{"compound": "low-density amorphous InGaZnO₄ (5.24 g/cm³)", "system": "O atom (bonded to 1 In and 2 Ga at 1.83 to 2.07 Å), quenched sample no. 4, free of defects", "method": "LAK on r2SCAN geometries", "remark": "such values missed their lab check; a learned potential made the glass", "¹⁷O quadrupole coupling C_Q (eQV_zz/h) [MHz]": 4.25}